Computed values

Q: What does r2SCAN+rVV10 give for the etch step (*Ge)Ge(OH)3 + HF(g) → *GeH + GeF(OH)3(g) (HF breaking the last Ge-Ge back bond; once the site has reacted with 2 H2O) on Ge(111):H (1 H per top Ge) (computational cell spanning 1.25 nm² in the surface plane) (remark: this method missed its lab check on barriers; may include the relief of strain in an etched pit)?
A: The reverse barrier height measured from the adsorbed product state is 2.03 eV.

Task: estimate the LAK ΔSCF on r2SCAN geometries result for the metal atom (of those within 4 Å) whose 1s level changes most at an O vacancy (charge +2) in amorphous Ga-Zn oxide (Ga:Zn = 5:1) (remark: not checked against measurements; a learned potential made the glass; without the cell's charged background, about 0.2 eV higher per unit of positive charge; most sites include a lasting rearrangement of the glass).
Answer: average Zn 2p chemical shift at 7 zinc sites from the mean zinc binding energy in the defect-free film 0.42 eV, minimum Zn 2p core-level binding-energy shift over 7 Zn sites (relative to the Zn mean in the defect-free film) -0.25 eV and highest Zn 2p core-level shift among 7 Zn sites, relative to the mean Zn 2p binding energy of the defect-free film 0.87 eV

Task: estimate the PBEsol result for structurally amorphous Ru₅₀Mo₅₀ (structure obtained by quenching the liquid) (remark: a learned potential made the glass).
Answer: mass per unit volume 11.2 g/cm3

Task: estimate the optB88-vdW//rev-vdW-DF2 result for the reaction NH3* + O* → NH2* + OH* on Si-terminated ZrSi2(021) (axes c < a < b) (remark: not checked against measurements).
Answer: reaction energy with each species adsorbed separately -0.38 eV

Task: estimate the HSE06 result for interstitial Ag in BN (F-43m) (remark: a lower state may be missing; not converged with the cell's size; less sure for a partly filled d or f shell; a charge may not be stable; the host's gap may be too narrow; the guest may have taken a host atom's site; this method missed its lab check).
Answer: charge-state transition level (-/3-) referenced to the VBM 5.67 eV and charge-state transition level (-/3-) under the CBM 0.12 eV

Task: estimate the r2SCAN result for a Ga atom (neighbours O at 1.85, 1.87, 1.90, 2.00 and 2.03 Å; nearest metal Ga at 2.92 Å; 2.24 Å from the defect) at an O vacancy (charge +2; the missing O was bonded to 3 In and 1 Ga; nearest metals In at 2.2 Å, Ga at 2.2 Å, In at 2.3 Å, In at 2.5 Å and In at 3.3 Å) in amorphous In-Ga mixed oxide with a molar In-to-Ga ratio of 3:1 (remark: such values missed their lab check; a learned potential made the glass; the structure isn't a minimum in HSE06).
Answer: ⁷¹Ga NMR quadrupolar coupling parameter C_Q -16.6 MHz and electric field gradient asymmetry parameter 0.49

Q: What does r2SCAN+rVV10//rev-vdW-DF2 give for NiI₂(ads) on Ni₂Al₃(10-11) with Al termination (remark: the same calculation in rev-vdW-DF2 missed its lab check on binding energies)?
A: The ΔG_ads (harmonic approximation, 200 °C, 10 Pa) is -4.16 eV, the ΔG_ads (harmonic approximation, 300 °C, 10 Pa) is -3.88 eV and the ΔG_ads (harmonic approximation, 400 °C, 10 Pa) is -3.61 eV.

Task: estimate the rev-vdW-DF2 result for the band of the bend of OH bonded to Hf (mixed with the Hf-O stretch of OH bonded to Hf; torsion of OH bonded to Si; the lower in wavenumber of 2 such; one mode per cell) at the reacting site before the step O-HfCl(OH)2* + H2O → O-Hf(OH)3* + HCl (earlier: HfCl4 binds at O-H and loses Cl as HCl, then H2O replaces the grafted group's Cl with OH, releasing HCl (twice)) on α-cristobalite SiO2(101) with 4.9 single silanols per nm² (1.6 nm² cell) (remark: not checked against measurements).
Answer: integrated IR absorption intensity per cell, polarised along the surface normal 7.5 km/mol